Calculated properties

one-shot HSE06 on r²SCAN+rVV10 orbitals and geometries gives a substrate-free ZrO<sub>2</sub> film with a thickness of 3 cation layers, cut parallel to the (001) plane of the polar Pca21 crystal (polar axis c, with 1 × (F⁻ added on the positive face and O replaced by F on the negative face) per 27 Å² cell) (remark: not checked against measurements; the k-mesh can miss a band edge) an electron affinity (from the bulk band edge, polarization's positive face) of 1.88 eV and an electron affinity (from the bulk band edge, polarization's negative face) of 3.25 eV.

r²SCAN+rVV10 predicts that a slab model of the monoclinic HfO<sub>2</sub> (100) surface (P21/c, free-standing, 5 cation layers) (bare) (remark: not checked against measurements; the k-mesh can miss a band edge) has an electron affinity (from the bulk band edge, face with the higher vacuum level) of 3.39 eV and an electron affinity (from the bulk band edge, face with the lower vacuum level) of 3.13 eV.

one-shot HSE06 on r²SCAN+rVV10 orbitals and geometries predicts that a free-standing (101)-cut membrane of rutile-structured TiO<sub>2</sub> (P42/mnm) comprising 6 cationic layers (2×1 cell, with 2 × (O replaced by 2 F) on each face per 50 Å² cell) (remark: not checked against measurements; one-shot gaps come out too wide in this compound; the k-mesh can miss a band edge) has an electron affinity (mean of both faces) of 4.93 eV and a theoretical band gap (counting any surface states) of 4.03 eV.

one-shot HSE06 on r²SCAN+rVV10 orbitals and geometries predicts that a substrate-free Hf<sub>0.5</sub>Zr<sub>0.5</sub>O<sub>2</sub> film with a thickness of 8 cation layers, cut parallel to the (101) plane of the polar Pca21 crystal (polar axis c, Hf and Zr in alternate planes, with 1 × (OH⁻ added on the positive face and H⁺ added on the negative face) per 37 Å² cell) (remark: not checked against measurements; sensitive to the arrangement of H; the k-mesh can miss a band edge) has an electron affinity (from the bulk band edge, polarization's positive face) of 1.31 eV and an electron affinity (from the bulk band edge, polarization's negative face) of 1.16 eV.

HSE06 on r²SCAN+rVV10 geometries gives a free-standing (0001) film of 12 cation layers cut from layered hexagonal (P63/mmc) AlN (indexed on a 3.3 × 3.3 × 4.1 Å cell, bare) (remark: not checked against measurements; the k-mesh can miss a band edge) an electron affinity (from the bulk band edge, mean of both faces) of 0.67 eV.

one-shot HSE06 on r²SCAN+rVV10 orbitals and geometries predicts that a free-standing (101)-cut membrane of rutile-structured SnO<sub>2</sub> (P42/mnm) comprising 4 cationic layers (bare) (remark: not checked against measurements; a one-shot gap may be too wide; the k-mesh can miss a band edge) has an electron affinity (mean of both faces) of 6.07 eV and a theoretical band gap (counting any surface states) of 2.32 eV.